First-principles data

According to DD-PBE0 on HSE06 geometries, a Be–Be defect pair (Be_Ga–Be_Ga) in monoclinic Ga₂O₃ (charge -1, spin 1/2, on the Ga site with 4 O at a mean 1.84 Å and the Ga site with 4 O at a mean 1.84 Å, about Cs symmetry, nucleus: Ga with 4 O at 1.83 to 1.87 Å, 3.45 Å from the atom with the most spin, mean of 2 alike) (remark: the isotropic part lacks core polarization) has a ⁶⁹Ga isotropic hyperfine coupling of -7.04 MHz and a ⁶⁹Ga anisotropic hyperfine parameter b (A∥ = a + 2b) of 0.43 MHz. According to HSE06, Mn on Ga's site next to Sc on Ga's site in wurtzite GaN (P63mc) (charge +1, spin 3/2, about Cs symmetry, nucleus: Ga with 4 N at 1.93 to 2.01 Å, 3.2 Å from the atom with the most spin, mean of 2 alike) (remark: the isotropic part lacks core polarization) has a ⁶⁹Ga isotropic hyperfine coupling of 20.2 MHz and a ⁶⁹Ga anisotropic hyperfine parameter b (A∥ = a + 2b) of 0.93 MHz.